DFT results

- Al-for-Ni substitution at the Σ7 [-111] (321) symmetrical tilt GB of NiAl (CsCl prototype), solute concentration per unit boundary area: 3.26 nm⁻²: r2SCAN (remark: the solute changed the boundary's structure) nearest-neighbour Al–Ni spacing (minimum) 2.39 Å, minimum Al-Al internuclear distance 2.55 Å, extra boundary-normal displacement of the grains compared with the clean boundary (positive = expansion) 0.27 Å